1. MgZnSiO4 [Imma, orthorhombic], -1.2% axial strain in the [001] direction: PBEsol energy difference ΔE with respect to the unstrained lattice 1.033 meV atom⁻¹, axial stress under uniaxial loading (tensile positive) -2.725 GPa
2. TiSnS4 [Imma, orthorhombic], biaxially strained by -0.75% in the (100) plane: PET-OMAD-S (machine-learned potential) energy difference ΔE with respect to the unstrained lattice 0.716 meV atom⁻¹, mean biaxial stress (tension positive) -0.721 GPa
3. PdNiGe2 [P21/m], +1.5% biaxial strain in the (010) plane: CHGNet 0.3.0 (machine-learned potential) energy difference ΔE with respect to the unstrained lattice 1.165 meV atom⁻¹, mean biaxial stress (tension positive) 0.731 GPa
4. Li2AgBi [F-43m, cubic], +1.5% axial strain in the [001] direction: PET-OMat-S (machine-learned potential) energy difference ΔE with respect to the unstrained lattice 0.031 meV atom⁻¹, axial stress under uniaxial loading (tensile positive) 0.022 GPa
5. Pb2SSe [P2/m, monoclinic], biaxially strained by +2% in the (010) plane: PBEsol energy difference ΔE with respect to the unstrained lattice 6.715 meV atom⁻¹, mean biaxial stress (tension positive) 1.937 GPa
6. Cs2Ge2Cl3Br3 [Cm], +2.4% biaxial strain in the (001) plane: SevenNet-0 (machine-learned potential) energy difference ΔE with respect to the unstrained lattice 1.913 meV atom⁻¹, mean biaxial stress (tension positive) 0.332 GPa
7. Ge3SiO8 [R-3], +1.2% biaxial strain in the (0001) plane: PBEsol energy difference ΔE with respect to the unstrained lattice 3.985 meV atom⁻¹, mean biaxial stress (tension positive) 6.691 GPa
8. GeSi5N8 [Pm, monoclinic], biaxially strained by -2.4% in the (001) plane: PBE energy difference ΔE with respect to the unstrained lattice 17.97 meV atom⁻¹, mean biaxial stress (tension positive) -11.06 GPa
9. Lu4ScGaAl2O12 [R3, rhombohedral], +2.4% axial strain in the [1-100] direction: r²SCAN+rVV10 energy difference ΔE with respect to the unstrained lattice 4.753 meV atom⁻¹, axial stress under uniaxial loading (tensile positive) 5.531 GPa
10. AgCuS [Cmcm], +1.5% biaxial strain in the (100) plane: PBEsol energy difference ΔE with respect to the unstrained lattice 0.933 meV atom⁻¹
11. SiC [P6_3/mmc, hexagonal], uniaxial ε_[11-20] = +2%, ε_⊥ = 0: non-SCC DFTB (tight binding) energy difference ΔE with respect to the unstrained lattice 9.235 meV atom⁻¹, axial stress under uniaxial loading (tensile positive) 12.63 GPa
12. monoclinic InGaO3 [C2/m], -1.5% biaxial strain in the (001) plane: PET-OMat-S+D3(BJ) (machine-learned potential) energy difference ΔE with respect to the unstrained lattice 4.872 meV atom⁻¹, mean biaxial stress (tension positive) -4.078 GPa
13. Ge3Si [C2/m, monoclinic], biaxially strained by -2% in the (001) plane: PBEsol energy difference ΔE with respect to the unstrained lattice 8.836 meV atom⁻¹, mean biaxial stress (tension positive) -3.270 GPa
14. Zr3Si3N8 [R3, rhombohedral], +1.6% axial strain in the [0001] direction: SevenNet-l3i5 (machine-learned potential) energy difference ΔE with respect to the unstrained lattice 2.761 meV atom⁻¹, axial stress under uniaxial loading (tensile positive) 4.603 GPa
15. In2GaAlAs4 [Pm, monoclinic], biaxially strained by -1.5% in the (100) plane: PBE energy difference ΔE with respect to the unstrained lattice 5.017 meV atom⁻¹, mean biaxial stress (tension positive) -1.950 GPa
16. Hf2N2S [P6_3/mmc, hexagonal], biaxially strained by -4.5% in the (0001) plane, cell otherwise fixed: PET-OMat-S (machine-learned potential) energy difference ΔE with respect to the unstrained lattice 93.65 meV atom⁻¹, mean biaxial stress (tension positive) -25.77 GPa
17. monoclinic Li2TiO3, biaxially strained by +2% in the (100) plane: PBE energy difference ΔE with respect to the unstrained lattice 3.573 meV atom⁻¹, mean biaxial stress (tension positive) 3.287 GPa
18. tetragonal HfO2, biaxially strained by +2% in the (001) plane, cell otherwise fixed: PET-OMat-S (machine-learned potential) energy difference ΔE with respect to the unstrained lattice 16.00 meV atom⁻¹, mean biaxial stress (tension positive) 10.92 GPa
19. In5P4As [R3m, rhombohedral], biaxially strained by +3% in the (0001) plane, cell otherwise fixed: GFN1-xTB (tight binding) energy difference ΔE with respect to the unstrained lattice 20.71 meV atom⁻¹, mean biaxial stress (tension positive) 3.861 GPa
20. tetragonal PbTiO3 [P4mm, tetragonal], +1% axial strain in the [001] direction: PBEsol energy difference ΔE with respect to the unstrained lattice -0.055 meV atom⁻¹, axial stress under uniaxial loading (tensile positive) 0.130 GPa
21. Ga6PAs2Sb3 [Pm, monoclinic], uniaxial ε_[010] = +1%, ε_⊥ = 0: PET-OMat-S (machine-learned potential) energy difference ΔE with respect to the unstrained lattice 0.820 meV atom⁻¹, axial stress under uniaxial loading (tensile positive) 0.977 GPa
22. SnPbSeTe [P4/mmm, tetragonal], +3% axial strain in the [001] direction: PBE energy difference ΔE with respect to the unstrained lattice 8.768 meV atom⁻¹, axial stress under uniaxial loading (tensile positive) 2.778 GPa
23. Cd3Hg2Te5 [R3m], +2% biaxial strain in the (100) plane, other dimensions held: PBE energy difference ΔE with respect to the unstrained lattice 6.228 meV atom⁻¹, mean biaxial stress (tension positive) 1.440 GPa
24. delta′-Ti2N, biaxially strained by +1.5% in the (001) plane: optB88-vdW (remark: doubtful: it includes the strain energy of another functional's geometry) energy difference ΔE with respect to the unstrained lattice -4.335 meV atom⁻¹